Computed values

Na$_3$NbS$_2$Se$_2$ (Fmm2, no. 42), neutral niobium on the sodium site (14-fold site), 32-atom supercell | PBEsol | M$_{tot}$ per cell 2 Bohr magnetons | maximum atom-resolved spin moment 0.704 Bohr magnetons
Si$_2$SSe$_3$ (Cm, no. 8), antimony dopant on a silicon site, 12.5% Sb substitution | HSE06+D3(BJ) (remark: doubtful: the k-mesh, or the interpolation on it, may be too coarse) | M$_{tot}$ per cell 0.000 Bohr magnetons | maximum atom-resolved spin moment 0.000 Bohr magnetons
monoclinic lanthanum orthotantalate, europium dopant on a lanthanum site, 1 of 4 replaced | r2SCAN | M$_{tot}$ per cell 6 Bohr magnetons | maximum atom-resolved spin moment 5.963 Bohr magnetons
CsNa2SbSe4 (I-42m), neutral Cs vacancy, 32-atom cell | PBEsol (remark: doubtful: the moment doesn't fit the electron count, so bands are partly filled on this k-mesh) | M$_{tot}$ per cell 0.520 Bohr magnetons | maximum atom-resolved spin moment 0.046 Bohr magnetons
LiVN$_2$ (I$\bar{4}$2d, no. 122), mercury dopant on a lithium site, 1 of 8 replaced | r2SCAN (remark: doubtful: the moment doesn't fit the electron count, so bands are partly filled on this k-mesh) | M$_{tot}$ per cell 0.778 Bohr magnetons | maximum atom-resolved spin moment 0.148 Bohr magnetons
CrVP$_2$O$_8$F$_2$ (P$\bar{1}$, no. 2), neutral oxygen vacancy (site 1 of 4), 28-atom supercell | r2SCAN | M$_{tot}$ per cell 8 Bohr magnetons | maximum atom-resolved spin moment 2.811 Bohr magnetons
cubic Co₃AuN (No. 221), neutral Co vacancy (VCo), supercell size: 35 atoms | HISS | M$_{tot}$ per cell 35.81 Bohr magnetons | maximum atom-resolved spin moment 1.868 Bohr magnetons
In$_3$Ga$_5$P$_7$As (Pmm2, no. 25), neutral indium vacancy (site 1 of 3), 32-atom supercell | OFR2 (remark: doubtful: the moment doesn't fit the electron count, so bands are partly filled on this k-mesh) | M$_{tot}$ per cell 1.409 Bohr magnetons | maximum atom-resolved spin moment 0.129 Bohr magnetons
rhombohedral cadmium metastannate, gadolinium dopant on a cadmium site, 1 of 8 replaced | r2SCAN (remark: doubtful) | M$_{tot}$ per cell 7 Bohr magnetons | maximum atom-resolved spin moment 6.841 Bohr magnetons
magnesium aluminium oxide (Cmcm, no. 63), carbon dopant on an oxygen site (next to 3 Al), 4.17% C substitution | PBEsol | M$_{tot}$ per cell 2 Bohr magnetons | maximum atom-resolved spin moment 0.996 Bohr magnetons
AgCrTiS$_4$ (P2, no. 3), tantalum dopant on a titanium site (site 2 of 2), 1 of 4 replaced | r2SCAN | M$_{tot}$ per cell 11 Bohr magnetons | maximum atom-resolved spin moment 2.803 Bohr magnetons
Lu2O2Se (P63/mmc), neutral Lu interstitial, 30-atom cell | r²SCAN+D3(BJ) | M$_{tot}$ per cell 1 Bohr magnetons | maximum atom-resolved spin moment 0.024 Bohr magnetons